{"compound": "Zr3Sc3Ru2Pd4", "space_group": "I4/mmm", "system": "+0.8% equibiaxial strain in (110)", "method": "DFT (r2SCAN)", "lowest zone-centre optic mode frequency (negative when imaginary) [cm-1]": 66.14}